According to r2SCAN+rVV10, the reaction O-H* + Ge2H6 → O-GeH2(GeH3)* + H2 on dried a-SiO2 with strained, exposed Si sites and 1.4 free OH/nm² (simulation cell cross-section 1.45 nm²) (remark: one patch of a glass that a learned potential made; the slab has a lower form) has a length of the new Ge-O bond in the product of 1.79 Å.
At the r2SCAN+rVV10 level, the reaction GeH4 → GeH3* + H* on non-crystalline HfO2 with 6.7 surface OH groups per square nanometer (simulation cell cross-section 1.19 nm²) (remark: one patch of a glass that a learned potential made; the product is barely a minimum) shows a length of the new Ge-O bond in the product of 1.83 Å and a length of the new H-Hf bond in the product of 1.92 Å.